## PdF4 (space group Cmce)
r2SCAN+rVV10 results
CIELAB lightness L*: 50
a* (CIELAB colour): -2
yellowness (b*): 2
colour coordinate C* (CIELAB): 3

## Ni₂SnSe₃ (space group R-3m)
r2SCAN+rVV10 results
CIELAB lightness L*: 80
a* (CIELAB colour): 0.00
yellowness (b*): 4
colour coordinate C* (CIELAB): 4

## Hf₄N (space group Pm-3m)
DFT-r2SCAN results
CIELAB lightness L*: 75
a* (CIELAB colour): 5
yellowness (b*): 3
colour coordinate C* (CIELAB): 6

## Ta₅Nb₂ (space group I4/mmm)
DFT-r2SCAN results
CIELAB lightness L*: 71
a* (CIELAB colour): 7
yellowness (b*): -3
colour coordinate C* (CIELAB): 7

## Mg₃Ir₂In (space group Cmmm)
DFT-r2SCAN results
CIELAB lightness L*: 80
a* (CIELAB colour): 3
yellowness (b*): 8
colour coordinate C* (CIELAB): 8

## MnPd₆As (space group P4/mmm)
DFT-r2SCAN results
CIELAB lightness L*: 83
a* (CIELAB colour): -2
yellowness (b*): 0.00
colour coordinate C* (CIELAB): 2

## ScMg₄Pd₁₅ (space group P4/mmm)
DFT-r2SCAN results
CIELAB lightness L*: 79
a* (CIELAB colour): 0.00
yellowness (b*): -6
colour coordinate C* (CIELAB): 6

## YRh₆Ge₄ (space group P-6m2)
DFT-r2SCAN results
CIELAB lightness L*: 76
a* (CIELAB colour): 2
yellowness (b*): 0.00
colour coordinate C* (CIELAB): 2

## ScPd₁₄Cu (space group P4/mmm)
DFT-r2SCAN results
CIELAB lightness L*: 84
a* (CIELAB colour): 2
yellowness (b*): 6
colour coordinate C* (CIELAB): 6

## Y₄RhSn₈ (space group Pmm2)
DFT-r2SCAN results
CIELAB lightness L*: 77
a* (CIELAB colour): -1
yellowness (b*): 2
colour coordinate C* (CIELAB): 2

## HfCoCuIn (space group F-43m)
DFT-r2SCAN results
CIELAB lightness L*: 72
a* (CIELAB colour): 4
yellowness (b*): -1
colour coordinate C* (CIELAB): 5

## BiSn4Te2Se (space group P2/m)
r2SCAN+rVV10 results
CIELAB lightness L*: 89
a* (CIELAB colour): 2
yellowness (b*): 0.00
colour coordinate C* (CIELAB): 2

## TiV₅Mn₄ (space group P4/mmm)
DFT-r2SCAN results
CIELAB lightness L*: 75
a* (CIELAB colour): 1
yellowness (b*): -2
colour coordinate C* (CIELAB): 2

## Ti2CrAu (space group P4/mmm)
DFT-r2SCAN results
CIELAB lightness L*: 77
a* (CIELAB colour): -1
yellowness (b*): -2
colour coordinate C* (CIELAB): 3

## BaSr2Pt2 (space group P4/mbm)
DFT-r2SCAN results
CIELAB lightness L*: 73
a* (CIELAB colour): -7
yellowness (b*): 3
colour coordinate C* (CIELAB): 8

## MnPd₆Cu (space group Fm-3m)
DFT-r2SCAN results
CIELAB lightness L*: 83
a* (CIELAB colour): 0.00
yellowness (b*): 0.00
colour coordinate C* (CIELAB): 0.00